{"formula": "amorphous InGaO_x (In/Ga = 1/1)", "case": "O atom (bonded to 1 In and 2 Ga at 1.94 to 2.04 Å), quenched, defect-free, sample ID 7", "xc": "HSE06 on r²SCAN geometries", "remark": "such values missed their lab check; a learned potential made the glass", "¹⁷O NMR quadrupolar coupling parameter C_Q [MHz]": 5.91}
{"formula": "amorphous In-Ga oxide (In:Ga = 1:5)", "case": "O atom (bonded to 1 In and 2 Ga; 2.64 Å from the defect) at an O vacancy with one H 3.2 Å away (charge -1; as H on metal; the missing O was bonded to 3 Ga; the metals nearest to the vacant site are Ga at 1.6 Å, In at 1.8 Å, Ga at 2.1 Å, Ga at 3.1 Å and Ga at 3.4 Å)", "xc": "HSE06 on r²SCAN geometries", "remark": "such values missed their lab check; a learned potential made the glass; metals trap two of the electrons, and in HSE06 such forms are almost never as stable as charge +1; the sign means little, as η is near 1", "¹⁷O NMR quadrupolar coupling parameter C_Q [MHz]": -5.56}
{"formula": "amorphous InGaO_x (In/Ga = 2/1)", "case": "O atom (bonded to 2 In and 1 Ga; to 3 In and 1 Ga without the defect; 2.80 Å from the defect) at an O vacancy (charge +2; the missing O was bonded to 1 In and 2 Ga; nearest metals Ga at 2.6 Å, In at 2.7 Å, In at 2.9 Å, Ga at 2.9 Å and Ga at 3.5 Å)", "xc": "DFT (r2SCAN)", "remark": "such values missed their lab check; a learned potential made the glass; includes a lasting rearrangement of the glass", "¹⁷O NMR quadrupolar coupling parameter C_Q [MHz]": 4.98, "quadrupolar asymmetry parameter ηQ": 0.66}
{"formula": "amorphous Ga2O3", "case": "O atom (bonded to 3 Ga; 2.64 Å from the defect) at an O vacancy (charge 0; the missing O was bonded to 3 Ga; nearest metals Ga at 1.6 Å, Ga at 1.6 Å, Ga at 2.7 Å, Ga at 3.1 Å and Ga at 3.6 Å)", "xc": "LAK on r²SCAN geometries", "remark": "such values missed their lab check; a learned potential made the glass", "¹⁷O NMR quadrupolar coupling parameter C_Q [MHz]": 5.57}
{"formula": "non-crystalline In–Ga–Zn oxide with [In]:[Ga]:[Zn] = 2:3:1", "case": "O atom (bonded to 2 Ga and 1 Zn at 1.84 to 2.07 Å), quenched, defect-free, sample ID 7", "xc": "DFT (r2SCAN)", "remark": "such values missed their lab check; a learned potential made the glass", "¹⁷O NMR quadrupolar coupling parameter C_Q [MHz]": 5.87, "quadrupolar asymmetry parameter ηQ": 0.49}
{"formula": "non-crystalline In–Ga–Zn oxide with [In]:[Ga]:[Zn] = 2:1:3", "case": "O atom (bonded to 2 Ga and 2 Zn; 2.49 Å from the defect) at an O vacancy holding one H (charge +1; as H on metal; the missing O was bonded to 1 In, 1 Ga and 2 Zn; nearest metals Zn at 1.8 Å, Zn at 1.9 Å, In at 2.2 Å, Ga at 2.3 Å and Zn at 3.4 Å)", "xc": "HSE06 on r²SCAN geometries", "remark": "such values missed their lab check; a learned potential made the glass", "¹⁷O NMR quadrupolar coupling parameter C_Q [MHz]": 4.04}
{"formula": "InGaZnO4 (amorphous, quench rate = 3 K/ps)", "case": "O atom (bonded to 1 Ga and 2 Zn; 3.08 Å from the defect) at an O vacancy with one H 2.9 Å away (charge -1; as H on metal; the missing O was bonded to 3 In; the metals nearest to the vacant site are In at 1.9 Å, In at 1.9 Å, In at 2.0 Å, Zn at 2.9 Å and Ga at 3.5 Å)", "xc": "LAK on r²SCAN geometries", "remark": "such values missed their lab check; a learned potential made the glass; metals trap two of the electrons, and in HSE06 such forms are almost never as stable as charge +1; includes a lasting rearrangement of the glass", "¹⁷O NMR quadrupolar coupling parameter C_Q [MHz]": 4.66}
{"formula": "non-crystalline In–Ga–Zn oxide with [In]:[Ga]:[Zn] = 3:2:1", "case": "O atom (bonded to 2 In and 1 Ga at 1.82 to 2.20 Å), quenched, defect-free, sample ID 5", "xc": "DFT (r2SCAN)", "remark": "such values missed their lab check; a learned potential made the glass; the sign means little, as η is near 1", "¹⁷O NMR quadrupolar coupling parameter C_Q [MHz]": 4.22, "quadrupolar asymmetry parameter ηQ": 0.90}
{"formula": "amorphous InZnO_x (In/Zn = 1/2)", "case": "O atom (neighbours Zn at 1.96 Å (which has 4 O), Zn at 1.99 Å (4 O), In at 2.17 Å (6 O), In at 2.21 Å (5 O); 2.61 Å from the defect) at interstitial H (charge -1; as H on metal; nearest metals Zn at 1.8 Å, In at 2.0 Å, Zn at 2.8 Å, Zn at 3.0 Å and In at 3.0 Å)", "xc": "DFT (r2SCAN)", "remark": "such values missed their lab check; a learned potential made the glass; usually not the lowest form at this charge; the sign means little, as η is near 1", "¹⁷O NMR quadrupolar coupling parameter C_Q [MHz]": 1.60, "quadrupolar asymmetry parameter ηQ": 0.82}
{"formula": "amorphous In-Ga-Zn oxide (In:Ga:Zn = 1:4:1)", "case": "O atom (bonded to 1 In, 2 Ga and 1 Zn at 1.94 to 2.12 Å), defect-free, quenched sample 8", "xc": "HSE06 on r²SCAN geometries", "remark": "such values missed their lab check; a learned potential made the glass; the sign means little, as η is near 1", "¹⁷O NMR quadrupolar coupling parameter C_Q [MHz]": 3.97}
{"formula": "amorphous GaZnO_x (Ga/Zn = 2/1)", "case": "O atom (bonded to 2 Ga and 1 Zn; 3.71 Å from the defect) at interstitial H (charge +1; as a hydroxyl; nearest metals Ga at 2.3 Å, Zn at 2.6 Å, Zn at 2.6 Å, Ga at 3.0 Å and Zn at 3.3 Å)", "xc": "DFT (r2SCAN)", "remark": "such values missed their lab check; a learned potential made the glass", "¹⁷O NMR quadrupolar coupling parameter C_Q [MHz]": 4.48, "quadrupolar asymmetry parameter ηQ": 0.41}
{"formula": "amorphous GaZnO_x (Ga/Zn = 1/1)", "case": "O atom (bonded to 2 Ga and 1 Zn at 1.82 to 1.92 Å), quenched, defect-free, sample ID 3", "xc": "DFT (r2SCAN)", "remark": "such values missed their lab check; a learned potential made the glass", "¹⁷O NMR quadrupolar coupling parameter C_Q [MHz]": 5.53, "quadrupolar asymmetry parameter ηQ": 0.23}
{"formula": "amorphous InZnO_x (In/Zn = 1/3)", "case": "O atom (bonded to 1 In and 3 Zn; 3.40 Å from the defect) at interstitial H (charge -1; as H on metal; nearest metals In at 1.8 Å, Zn at 2.5 Å, Zn at 2.6 Å, Zn at 2.7 Å and Zn at 3.2 Å)", "xc": "DFT (r2SCAN)", "remark": "such values missed their lab check; a learned potential made the glass; usually not the lowest form at this charge", "¹⁷O NMR quadrupolar coupling parameter C_Q [MHz]": 2.50, "quadrupolar asymmetry parameter ηQ": 0.86}
{"formula": "amorphous InZnO_x (In/Zn = 1/5)", "case": "O atom (bonded to 4 Zn; 2.01 Å from the defect) at interstitial H (charge +1; as a hydroxyl; nearest metals In at 2.5 Å, Zn at 2.5 Å, Zn at 2.6 Å, Zn at 2.8 Å and Zn at 2.8 Å)", "xc": "LAK on r²SCAN geometries", "remark": "such values missed their lab check; a learned potential made the glass; includes a lasting rearrangement of the glass", "¹⁷O NMR quadrupolar coupling parameter C_Q [MHz]": -2.10}
{"formula": "amorphous InZnO_x (In/Zn = 5/1)", "case": "O atom (bonded to 4 In; 3.18 Å from the defect) at an O vacancy (charge +2; the missing O was bonded to 4 In; nearest metals In at 2.2 Å, In at 2.2 Å, In at 2.4 Å, In at 2.4 Å and In at 3.0 Å)", "xc": "DFT (r2SCAN)", "remark": "such values missed their lab check; a learned potential made the glass", "¹⁷O NMR quadrupolar coupling parameter C_Q [MHz]": 2.86, "quadrupolar asymmetry parameter ηQ": 0.84}
{"formula": "amorphous InZnO_x (In/Zn = 1/1)", "case": "O atom (bonded to 2 In and 1 Zn; 1.53 Å from the defect) at interstitial H (charge +1; as a hydroxyl; nearest metals In at 2.6 Å, Zn at 2.6 Å, In at 2.6 Å, In at 2.7 Å and In at 3.2 Å)", "xc": "HSE06 on r²SCAN geometries", "remark": "such values missed their lab check; a learned potential made the glass", "¹⁷O NMR quadrupolar coupling parameter C_Q [MHz]": 2.99}
{"formula": "amorphous InGaO_x (In/Ga = 1/2)", "case": "O atom (bonded to 1 In and 2 Ga; 2.92 Å from the defect) at an O vacancy holding one H (charge -1; as H on metal; the missing O was bonded to 1 In and 2 Ga; nearest metals Ga at 1.6 Å, In at 1.7 Å, Ga at 2.1 Å, Ga at 3.2 Å and Ga at 3.8 Å)", "xc": "DFT (r2SCAN)", "remark": "such values missed their lab check; a learned potential made the glass; metals trap two of the electrons, and in HSE06 such forms are almost never as stable as charge +1", "¹⁷O NMR quadrupolar coupling parameter C_Q [MHz]": -3.60, "quadrupolar asymmetry parameter ηQ": 0.65}
{"formula": "amorphous In-Ga-Zn oxide (In:Ga:Zn = 1:1:2)", "case": "O atom (bonded to 1 In, 1 Ga and 1 Zn; 3.14 Å from the defect) at an O vacancy (charge 0; the missing O was bonded to 2 In and 1 Ga; nearest metals Ga at 1.5 Å, In at 1.7 Å, In at 2.2 Å, Ga at 3.3 Å and Ga at 3.5 Å)", "xc": "LAK on r²SCAN geometries", "remark": "such values missed their lab check; a learned potential made the glass", "¹⁷O NMR quadrupolar coupling parameter C_Q [MHz]": 4.77}
{"formula": "amorphous InGaO_x (In/Ga = 3/1)", "case": "O atom (bonded to 1 In and 2 Ga at 1.85 to 2.14 Å), quenched, defect-free, sample ID 7", "xc": "HSE06 on r²SCAN geometries", "remark": "such values missed their lab check; a learned potential made the glass", "¹⁷O NMR quadrupolar coupling parameter C_Q [MHz]": 5.44}
{"formula": "non-crystalline In–Ga–Zn oxide with [In]:[Ga]:[Zn] = 1:2:1", "case": "O atom (bonded to 2 Ga and 1 Zn; 3.56 Å from the defect) at an O vacancy holding one H (charge +1; as H on metal; the missing O was bonded to 1 In and 2 Ga; nearest metals Ga at 1.8 Å, Ga at 2.2 Å, In at 3.3 Å, In at 3.4 Å and Ga at 3.5 Å)", "xc": "HSE06 on r²SCAN geometries", "remark": "such values missed their lab check; a learned potential made the glass", "¹⁷O NMR quadrupolar coupling parameter C_Q [MHz]": 5.47}
{"formula": "amorphous In-Ga-Zn oxide (In:Ga:Zn = 3:1:1)", "case": "O atom (bonded to 3 In and 1 Zn; 3.41 Å from the defect) at interstitial H (charge +1; as a hydroxyl; nearest metals In at 2.5 Å, Ga at 2.6 Å, Zn at 2.6 Å, In at 2.6 Å and In at 2.7 Å)", "xc": "DFT (r2SCAN)", "remark": "such values missed their lab check; a learned potential made the glass", "¹⁷O NMR quadrupolar coupling parameter C_Q [MHz]": 2.73, "quadrupolar asymmetry parameter ηQ": 0.23}
{"formula": "amorphous In-Ga-Zn oxide (In:Ga:Zn = 1:3:2)", "case": "O atom (bonded to 2 Ga and 1 Zn; 2.88 Å from the defect) at an O vacancy holding one H (charge -1; as H on metal; the missing O was bonded to 2 Ga and 1 Zn; nearest metals Ga at 1.6 Å, Zn at 1.7 Å, Ga at 1.9 Å, Ga at 2.9 Å and Zn at 3.4 Å)", "xc": "HSE06 on r²SCAN geometries", "remark": "such values missed their lab check; a learned potential made the glass; it may ionize in a larger cell; metals trap two of the electrons, and in HSE06 such forms are almost never as stable as charge +1", "¹⁷O NMR quadrupolar coupling parameter C_Q [MHz]": 5.99}
{"formula": "non-crystalline In–Ga–Zn oxide with [In]:[Ga]:[Zn] = 1:3:6", "case": "O atom (neighbours Ga at 1.86 Å (which has 4 O), Zn at 1.91 Å (4 O), Zn at 2.00 Å (4 O), Zn at 2.14 Å (5 O); 3.31 Å from the defect) at an O vacancy with one H 3.7 Å away (charge -1; as H on metal; the missing O was bonded to 1 Ga and 3 Zn; the metals nearest to the vacant site are Ga at 1.3 Å, Ga at 1.7 Å, Zn at 2.3 Å, Zn at 3.3 Å and Zn at 3.4 Å)", "xc": "HSE06 on r²SCAN geometries", "remark": "such values missed their lab check; a learned potential made the glass; metals trap two of the electrons, and in HSE06 such forms are almost never as stable as charge +1", "¹⁷O NMR quadrupolar coupling parameter C_Q [MHz]": 2.19, "quadrupolar asymmetry parameter ηQ": 0.69}
{"formula": "non-crystalline In–Ga–Zn oxide with [In]:[Ga]:[Zn] = 5:1:6", "case": "O atom (bonded to 1 In and 3 Zn; 2.66 Å from the defect) at an O vacancy holding two H (charge +2; as one H on metal and a hydroxyl; the missing O was bonded to 1 In and 2 Zn; nearest metals Zn at 1.9 Å, Zn at 2.0 Å, In at 2.2 Å, Zn at 2.7 Å and Zn at 3.1 Å)", "xc": "HSE06 on r²SCAN geometries", "remark": "such values missed their lab check; a learned potential made the glass", "¹⁷O NMR quadrupolar coupling parameter C_Q [MHz]": -2.12}
{"formula": "amorphous InZnO_x (In/Zn = 2/1)", "case": "O atom (bonded to 3 In and 1 Zn; 3.06 Å from the defect) at interstitial H (charge -1; as H on metal; nearest metals In at 1.8 Å, In at 1.9 Å, Zn at 2.9 Å, In at 3.0 Å and In at 3.2 Å)", "xc": "HSE06 on r²SCAN geometries", "remark": "such values missed their lab check; a learned potential made the glass; usually not the lowest form at this charge; the sign means little, as η is near 1", "¹⁷O NMR quadrupolar coupling parameter C_Q [MHz]": -1.58}
{"formula": "amorphous GaZnO_x (Ga/Zn = 1/2)", "case": "O atom (bonded to 4 Zn at 1.91 to 2.08 Å), quenched, defect-free, sample ID 4", "xc": "HSE06 on r²SCAN geometries", "remark": "such values missed their lab check; a learned potential made the glass", "¹⁷O NMR quadrupolar coupling parameter C_Q [MHz]": -2.46}
{"formula": "amorphous In-Ga-Zn oxide (In:Ga:Zn = 4:1:1)", "case": "O atom (bonded to 4 In; to 5 In without the defect; 2.81 Å from the defect) at an O vacancy (charge +2; the missing O was bonded to 3 In and 2 Zn; nearest metals In at 2.3 Å, Zn at 2.5 Å, In at 2.5 Å, Zn at 2.5 Å and In at 2.6 Å)", "xc": "DFT (r2SCAN)", "remark": "such values missed their lab check; a learned potential made the glass; includes a lasting rearrangement of the glass", "¹⁷O NMR quadrupolar coupling parameter C_Q [MHz]": 1.76, "quadrupolar asymmetry parameter ηQ": 0.24}
{"formula": "amorphous Ga-Zn oxide (Ga:Zn = 5:1)", "case": "O atom (bonded to 3 Ga; 3.07 Å from the defect) at an O vacancy with one H 3.9 Å away (charge -1; as H on metal; the missing O was bonded to 2 Ga and 2 Zn; the metals nearest to the vacant site are Ga at 1.4 Å, Ga at 1.7 Å, Ga at 2.1 Å, Ga at 3.0 Å and Ga at 3.6 Å)", "xc": "HSE06 on r²SCAN geometries", "remark": "such values missed their lab check; a learned potential made the glass; metals trap two of the electrons", "¹⁷O NMR quadrupolar coupling parameter C_Q [MHz]": -6.07}